{"compound": "Mn₂Fe₃Pd(010) slab", "space_group": "C2/m", "system": "3.5 Å thick film", "method": "DFT-PBEsol", "work function [eV]": 4.49}
{"compound": "Pd₈Zn₂As(001) slab", "space_group": "Immm", "system": "19.7 Å thick film", "method": "r²SCAN+SOC", "work function [eV]": 4.91}
{"compound": "SnGeSe₄", "space_group": "C2/c", "system": "ultrathin sheet, layer count 1", "method": "r²SCAN+D3(BJ)", "electron affinity [eV]": 5.48}
{"compound": "Fe₉Ge(010) slab", "space_group": "C2/m", "system": "6.0 Å thick film", "method": "hybrid DFT (HSE06)", "magnetic moment [μB per atom]": 2.66}
{"compound": "Cd3Hg2Zn2S7", "space_group": "R3m", "method": "PET-OMat-S (machine-learned potential)", "bulk modulus [GPa]": 54}
{"compound": "Cs₂HgF₆", "space_group": "Fm3̄m", "system": "Csᵢ⁰ defect, 36-atom host supercell, chemical potentials taken from the elemental phases", "method": "DFT (LDA)", "remark": "doubtful: it includes the strain energy of another functional's geometry", "formation energy [eV]": -6.23}
{"compound": "ZrTaSi", "system": "thin (001)-oriented layer, ~7 Å thick, indexed on the ordered crystal's axes, outermost Zr replaced by Nb", "method": "DFT (LDA)", "density of states within about 0.2 eV of the Fermi level [states/eV per atom]": 0.576}
{"compound": "ZrCo₂P₂(100) slab", "space_group": "I4/mmm", "system": "7.3 Å thick film", "method": "DFT-PBEsol", "density of states within about 0.2 eV of the Fermi level [states/eV per atom]": 0.796, "largest spin moment on one atom [μB]": 0.000}
{"compound": "Dy₂Pd₂Cd(100) slab", "space_group": "P4/mbm", "system": "3.8 Å thick film", "method": "DFT-PBEsol", "surface energy [J/m²]": 1.21}
{"compound": "Sc₅Ir₄Pd(110) slab", "space_group": "P4/mmm", "system": "6.7 Å thick film", "method": "hybrid DFT (HSE06)", "density of states within about 0.2 eV of the Fermi level [states/eV per atom]": 0.381}
{"compound": "CaCu₂Al₂", "space_group": "I4/mmm", "system": "Vac_{Cu}⁰ defect (4-fold site), 30-atom host supercell, chemical potentials taken from the elemental phases", "method": "MACE-MPA-0 (machine-learned potential)", "formation energy [eV]": 0.58}
{"compound": "CsCl-type iron monoaluminide", "system": "Hg_{Al} defect, with 25% mercury", "method": "r²SCAN+rVV10", "remark": "doubtful: the cells may be in different spin or electronic states, so their differences needn't come from the stated change", "density of states within about 0.4 eV of the Fermi level [states/eV per atom]": 1.046, "spin polarisation near the Fermi level [%]": -73.20}
{"compound": "La5TlSe3S", "space_group": "Cm", "method": "DFT-PBEsol", "density of states within about 0.4 eV of the Fermi level [states/eV per atom]": 0.508, "energy of mixing from La5TlSe4 and La5TlS4 in the I4/m structure [meV/atom]": 4.205}
{"compound": "EuSeO₃Cl", "space_group": "Pnma", "system": "Cr_{Se} defect, 1 in every 4 substituted", "method": "DFT-PBEsol", "lattice constant a [Å]": 7.509, "lattice constant b [Å]": 7.151, "lattice constant c [Å]": 8.838, "mean distance from the doped site to its 3 nearest neighbours [Å]": 1.634, "change in volume per atom [%]": 4.002}
{"compound": "PdAu3Cu3Sn5", "space_group": "Cm", "method": "r²SCAN+SOC", "density of states within about 0.4 eV of the Fermi level [states/eV per atom]": 0.363}
{"compound": "SrMg2Ag4", "space_group": "I4/mmm", "method": "DFT (r2SCAN)", "lattice constant a [Å]": 7.235, "lattice constant c [Å]": 5.692, "density [g/cm³]": 6.328, "mean distance to the nearest neighbour [Å]": 2.859, "shortest distance between two atoms [Å]": 2.796}